tetragonal KMnTe2(110) surface [I-4m2] by r2SCAN => surface formation energy 0.08 J/m^2
rhombohedral ordered GeSe0.5S0.5(01-15) surface [R3m] by r2SCAN+rVV10 => surface formation energy 0.34 J/m^2
orthorhombic AlAs3HgSi(001) surface [C222] by r2SCAN+rVV10 => surface formation energy 0.64 J/m^2
vaterite-type yttrium orthoborate(31-1) surface [C2/c] by r2SCAN => surface formation energy 0.93 J/m^2
trigonal AlN2Ta(01-11) surface [P3m1] by r2SCAN => surface formation energy 2.07 J/m^2
orthorhombic PbSn2Y3Zr2(201) surface [Cmcm] by r2SCAN => surface formation energy 1.33 J/m^2
spinel zinc aluminum selenide(111) surface by r2SCAN => surface formation energy 0.39 J/m^2
hexagonal S6SnTa3(0001) surface [P6_3/mcm] by r2SCAN => surface formation energy 0.17 J/m^2
tetragonal CaCu2Ga2(105) surface [I4/mmm] by r2SCAN => surface formation energy 1.02 J/m^2
orthorhombic AgAl3Au2Ti3(110) surface [Cmcm] by r2SCAN => surface formation energy 1.32 J/m^2
orthorhombic LuO3Rh(201) surface [Pnma] by r2SCAN => surface formation energy 1.95 J/m^2
hexagonal InN2Zr3(20-21) surface [P6_3/mmc] by r2SCAN => surface formation energy 1.62 J/m^2
tetragonal CaCu9In2(110) surface [P4/mbm] by r2SCAN => surface formation energy 1.36 J/m^2
trigonal BBe6N4(11-20) surface [P3m1] by r2SCAN => surface formation energy 1.45 J/m^2
tetragonal CaGaS4Y4(310) surface [I4/m] by r2SCAN => surface formation energy 0.73 J/m^2
tetragonal ordered In0.75Al0.25As(101) surface [I-42m] by r2SCAN => surface formation energy 0.85 J/m^2
CdZnF4 [I41/a], (112) surface by r2SCAN => surface formation energy 0.57 J/m^2
hexagonal Ga2La6Pt(11-21) surface [P-62m] by r2SCAN => surface formation energy 0.87 J/m^2
rhombohedral AlCaNbO6Pb(01-12) surface [R3] by r2SCAN => surface formation energy 1.05 J/m^2
tetragonal IrLaRuSi2(105) surface [I-4m2] by PBEsol => surface formation energy 1.81 J/m^2
MgPt4Ga [I4/mmm], (114) surface by r2SCAN => surface formation energy 1.49 J/m^2
K2NiF4-type FeO4Sr2(110) surface by r2SCAN => surface formation energy 0.82 J/m^2
orthorhombic NScTi(130) surface [Cmmm] by r2SCAN => surface formation energy 1.76 J/m^2
tetragonal Cd7Sb2Te4(100) surface [P4_2/nmc] by r2SCAN+rVV10 => surface formation energy 0.42 J/m^2